Computed values

At the GGA-PBEsol level, the point defect C_N (next to 6 Al) in Al3GaN4 in Pm-3m, No. 221 (1/16 substitution) (remark: doubtful) shows a total spin magnetic moment of the cell of 0.344 μB and a largest on-site spin moment of 0.079 μB.

At the PW91 level, Ga substituting for Ge (site 2 of 3) in SnGe3Si2N8 in Pm (1 in 6) (remark: doubtful: the moment doesn't fit the electron count, so bands are partly filled on this k-mesh) shows a total spin magnetic moment of the cell of 0.622 μB and a largest on-site spin moment of 0.199 μB.